{"formula": "hydroxylated α-Al2O3(0001) slab carrying 15.3 bridging OH groups per square nanometer of surface", "case": "Cl atom (in Cl2HHfO; bonded to Hf; accepting an H bond from O; Cl-Hf 2.46 Å) of the adsorbed product of the step O-HfCl3* + H2O → O-HfCl2(OH)* + HCl (earlier: HfCl4 binds at O-H and loses Cl as HCl), adsorbed at an areal density of 0.73/nm²", "xc": "r2SCAN on r2SCAN+rVV10 geometries", "remark": "the product may have lower forms", "Bader charge of Cl (ground state) [e]": -0.71, "Bader charge of Cl (with the core hole, counting its charge) [e]": 0.06, "adsorbate's gain of Bader electrons with the core hole (which overstates the charge transfer)": 0.18}
{"formula": "the gas-phase reaction Nb(CH3)3Cl2 → Nb(CH3)2Cl2 + CH3", "xc": "RPBE//PBE0-D3(BJ)", "remark": "not checked against measurements", "reaction enthalpy at 298 K [kJ/mol]": 169.7}
{"formula": "a-InGaZnO4", "case": "O atom (bonded to 2 In and 1 Zn; 3.74 Å from the defect) at an O vacancy (charge 0; the missing O was bonded to 1 In, 2 Ga and 1 Zn; nearest metals Ga at 1.5 Å, Ga at 1.7 Å, Zn at 2.2 Å, In at 2.4 Å and Ga at 3.5 Å)", "xc": "LAK on r2SCAN geometries", "remark": "such values missed their lab check; a learned potential made the glass", "quadrupole coupling C_Q of ¹⁷O [MHz]": 4.20}
{"formula": "loss of one O atom from adsorbed CHCO to the Mo(110) surface, leaving CHC* and O*", "xc": "RPBE//rev-vdW-DF2", "remark": "not checked against measurements", "reaction energy (each species adsorbed separately) [eV]": -1.78}